First-principles data

- CsBeSbSe3 in Cmc21: r2SCAN+rVV10 formation energy -0.82 eV per atom
- TlMnO(OH)<sub>3</sub> in P-1: r2SCAN+U+rVV10 calculated band gap 1.92 eV
- NaCuMg<sub>3</sub>Se<sub>4</sub> in Pmm2: r2SCAN meta-GGA net magnetic moment 0.00 μB per atom
- WMoC in Pna2<sub>1</sub>: r2SCAN meta-GGA bulk modulus 331 GPa
- VTcOsGe in F-43m: r2SCAN meta-GGA volume 13.6 Å³ per atom
- Sc<sub>3</sub>CoC<sub>4</sub>H in Immm: DFT (PBE) volume 10.0 Å³ per atom
- Mn4AsCl5 in P-1: r2SCAN+U+rVV10 volume 23.4 Å³ per atom
- SrIr<sub>2</sub> in P6<sub>3</sub>/mmc: r2SCAN meta-GGA volume 18.9 Å³ per atom
- Na<sub>2</sub>SnS<sub>3</sub> in C2/m: DFT (PBE) density 3.29 g/cm³, energy above competing phases -25 meV/atom, cohesive energy 3.28 eV/atom [lab value: Na2SnS3 (α (low-temperature), monoclinic, C2/c): density = 3.43 g/cm³ (calculated from X-ray cell)]
- V<sub>2</sub>AlB<sub>6</sub> in P6/mmm: DFT (PBE) density 4.47 g/cm³, cohesive energy 6.22 eV/atom, states at Fermi level 0.33 per eV per atom
- LiYMn2S4 in P2/m: r2SCAN meta-GGA density 3.68 g/cm³, cohesive energy 4.56 eV/atom
- IrTa<sub>3</sub>S<sub>6</sub> in P6<sub>3</sub>22: r2SCAN meta-GGA volume 17.2 Å³ per atom
- RhAs<sub>2</sub> in Pa-3: DFT (PBE) density 7.80 g/cm³, energy above competing phases 141 meV/atom, cohesive energy 4.25 eV/atom, states at Fermi level 0.88 per eV per atom [lab value: RhAs2 (arsenopyrite, P21/c): density = 8.127 g/cm³ (298 K)]
- LuAcO<sub>3</sub> in Imma: DFT-LDA volume 14.6 Å³ per atom
- LiFeMo<sub>3</sub>Cl<sub>12</sub> in P312: r2SCAN+U+rVV10 net magnetic moment 0.06 μB per atom
- CuMnBr<sub>4</sub> in P-1: r2SCAN+U+rVV10 formation energy -0.76 eV per atom
- Mn<sub>3</sub>GaN in Pm-3m, spin-unpolarized: r2SCAN meta-GGA calculated band gap 0.00 eV
- GdC<sub>6</sub> in R-3m, U: 5, valence: 3: r2SCAN+U, with Gd³⁺ and U = 5 eV position of the highest filled 4f level by r2SCAN+U -8.8 eV, position of the lowest empty 4f level by r2SCAN+U 3.0 eV
- Cs<sub>3</sub>Bi<sub>2</sub>Br<sub>9</sub> perovskite, gap: HSE06: the Bethe-Salpeter equation (on r2SCAN's bands, from HSE06's gap) photon energy of the first bright exciton (counted from HSE06's gap) 2.81 eV
- FeBeSi in P3<sub>2</sub>12: r2SCAN meta-GGA volume 9.6 Å³ per atom
- SnHgTl2Te4 in I-42m: HSE06 hybrid DFT calculated band gap 0.46 eV
- HfSiS in P4/nmm: DFT (PBE) density 7.88 g/cm³, cohesive energy 5.82 eV/atom, states at Fermi level 0.14 per eV per atom
- Li3La3Mo20S46 in Cm: a learned potential, on a structure that the potential relaxed and DFT didn't volume by a learned potential, on a structure that it relaxed and DFT didn't 18.47 Å³ per atom, formation energy by a learned potential, on a structure that it relaxed and DFT didn't -1.097 eV per atom, energy above rivals by a learned potential, on a structure that it relaxed and DFT didn't 50 meV per atom
- AgPd<sub>2</sub>Br<sub>5</sub> in C2/c: HSE06 hybrid DFT calculated band gap 1.45 eV
- 1T-ZrS<sub>2</sub>: optB86b-vdW net magnetic moment 0.00 μB per atom
- AgInSi<sub>2</sub>As<sub>4</sub> in I-4: DD-r2SCANH with spin-orbit coupling calculated band gap 0.87 eV
- Lu2CCl2 in R-3m: HSE06 with spin-orbit coupling excess of the least direct gap over the band gap by HSE06 with spin-orbit coupling 0.13 eV, narrowing of HSE06's band gap by spin-orbit coupling 0.01 eV
- CsLi2P in Pmmn: r2SCAN meta-GGA calculated band gap 1.31 eV
- BaLu<sub>2</sub>ZnO<sub>5</sub> in Pnma, compare: mixture: LDA against the same mixture energy in LDA above the mixture of its competing phases -14 meV per atom
- Y<sub>2</sub>Ni<sub>15</sub>Ag<sub>2</sub> in R-3m: r2SCAN meta-GGA density 8.65 g/cm³, energy above competing phases 79 meV/atom, cohesive energy 4.51 eV/atom, states at Fermi level 1.02 per eV per atom
- K<sub>2</sub>ThSe<sub>3</sub> in C2/m: r2SCAN meta-GGA density 4.66 g/cm³, cohesive energy 4.41 eV/atom
- NaSiBO<sub>4</sub> in Pna2<sub>1</sub>, spin-unpolarized: r2SCAN meta-GGA density 2.84 g/cm³, cohesive energy 6.02 eV/atom